Q: What does r2SCAN give for Al substituting for W in WP2 (Cmc21) (1 in 12)?
A: The mean density of states in a window of roughly ±0.4 eV centred on EF is 0.200 states/eV per atom.

Q: What does HSE12s give for the (110) surface of V4CrMn (P4/mmm) (8.1 Å film)?
A: The mean density of states in a window of roughly ±0.2 eV centred on EF is 0.756 states/eV per atom.

Q: What does PBEsol give for tetragonal TaMn2Ge (P4/mmm) (remark: doubtful: the average over energy may be far from the value at the Fermi level itself, and can even change the other way)?
A: The DOS spin polarization near EF is -47.17 %.

Q: What does r2SCAN give for Al substituting for Ti in TiGe3O8 (Pmmm) (1 in 4)?
A: The cell parameter a is 2.876 Å, the cell parameter along the b axis is 6.286 Å, the unit-cell parameter c is 6.316 Å, the average distance from the dopant site to its 6 nearest neighbors is 1.894 Å and the change in average atomic volume is -0.947 %.

Q: What does WC give for hexagonal Zr6MnIn2 (P-62m)?
A: The mean density of states in a window of roughly ±0.4 eV centred on EF is 1.068 states/eV per atom.

Task: estimate the r2SCAN result for Mg-site In (InMg) in trigonal MgLaCuP2 (P3m1) (sublattice concentration 1/6).
Answer: theoretical largest gap near EF 0.319 eV and theoretical HOMO-LUMO gap 0.000 eV

Task: estimate the LDA result for tetragonal VIr3In2 (P4/mmm).
Answer: mean density of states in a window of roughly ±0.2 eV centred on EF 0.714 states/eV per atom

Q: What does r2SCAN give for a neutral Sb antisite on the In site (SbIn) (site 2 of 3) in tetragonal In5AlSb6 (P-4m2) (24-atom host supercell, chemical potentials taken from the elemental phases)?
A: The ΔEf is 1.82 eV.